Computed values

the reaction RhF6* → RhF5* + F* on Rh(111) precovered with 5.0 C2H5 per nm², 1.01 nm² cell by rev-vdW-DF2 (remark: this method missed its lab check on clean surfaces' barriers; any barrier to entering the layer is left out) => transition-state energy relative to the gas-phase reactant -3.56 eV
reaction Ru(chd)(CO)3* → Ru(cyclo[CH2CHCHCHCHCH])(CO)3* + H* on Ru(10-15) precovered with 11.8 H per nm², 1.69 nm² cell, chd: 1,3-cyclohexadiene by rev-vdW-DF2 (remark: this method missed its lab check on clean surfaces' barriers) => transition-state energy relative to the gas-phase reactant -1.74 eV
MoO₂F₂* → MoO₂F* + F* on Mo(110) already carrying 10.7 × 10¹⁴ O adatoms/cm², 1.12 nm² cell by rev-vdW-DF2 (remark: this method missed its lab check on clean surfaces' barriers; the layer has a lower arrangement that the search missed; the layer rearranges into a higher form than its reference, and a lower one may exist) => transition-state energy relative to the gas-phase reactant -2.30 eV, transition-state energy relative to that on the clean surface, both referenced to the gas phase 1.30 eV
surface reaction CH₃OH(ads) → CH₃O(ads) + H(ads) on Cp-covered Ir(211) (1.6 Cp nm⁻²), 1.82 nm² cell by rev-vdW-DF2 (remark: this method missed its lab check on clean surfaces' barriers; any barrier to entering the layer is left out) => transition-state energy relative to the gas-phase reactant -0.29 eV
reaction ScCp2Cl* → ScCpCl* + (Cp)* on Al/Sc-terminated Al3Sc(111) precovered with 10.3 Sc per nm², 2.03 nm² cell by optB88-vdW//rev-vdW-DF2 (remark: the same calculation in rev-vdW-DF2 missed its lab check on clean surfaces' barriers; the program warned about an electronic state; DFT didn't follow the whole path) => transition-state energy relative to the gas-phase reactant -2.99 eV